compound & space group & system & experimental value & functional & result \\
\hline
Pb$_5$S$_2$SeTe$_2$ & No. 107 & under 2 GPa & - & HSE03 & theoretical band gap 0.6 eV \\
La$_4$Zn$_4$Al$_3$In intermetallic & No. 6 & -0.75% strain applied along the [100] axis & - & HISS & volume 24 Å³ per atom \\
IrCu$_4$Al$_5$ intermetallic & No. 123 & - & - & DFT-r2SCAN & density 7.382 g/cm³; mean distance to the nearest neighbour 2.563 Å; lattice constant a 2.921 Å; lattice constant c 15.33 Å; mean distance from the Cu site to its 8 nearest neighbours 2.570 Å \\
CoCuAgAl$_3$ intermetallic & No. 139 & - & - & DFT-PBEsol & elastic constant C33 154.2 GPa; elastic constant C44 84.17 GPa; Poisson's ratio (Hill average) 0.332; longitudinal speed of sound in a polycrystal 5.685 km/s; transverse speed of sound in a polycrystal 2.852 km/s; elastic Debye temperature 402.0 K \\
silver oxide & No. 74 & - & Ag2O (Pn-3m): refractive index = 2.7 & DFT-r2SCAN & onset of strong absorption (10 per μm) 1.529 eV; reflectance at 589 nm 28.68 %; refractive index at 589 nm 3.017; extinction coefficient at 589 nm 0.885; refractive index at 193 nm 1.458; extinction coefficient at 193 nm 1.210 \\
BeHg$_3$Te$_4$ (beryllium mercury telluride) & No. 115 & - & - & DFT-HSE06 & theoretical smallest direct gap 0.557 eV \\
PtCo3Ga4 & R3 & spins ferromagnetic & - & DFT-PBEsol & energy of formation -0.3 eV per atom \\
FeCo$_3$B$_4$ (iron cobalt boride) & No. 6 & -2.25% strain applied along the [010] axis & - & DFT-r2SCAN & net moment 0.1 μB per atom \\